Computed values

DFT-r2SCAN gives O_i near the a-HfO₂/a-In₃GaZn₂O₈ interface (1.0 Å into the amorphous HfO2 from interface 1, bonded to 1 In + 2 O at charge +2, bonded to 1 Hf + 1 In + 1 Zn at charge -2) (remark: one site in one model; a metastable level in HSE06; the glass itself may hold the carrier; the same calculation in HSE06 missed its lab check) an E_t − E_v (0/-1), a-In₃GaZn₂O₈ of 0.81 eV and an E_t − E_v (-1/-2), a-In₃GaZn₂O₈ of 0.45 eV.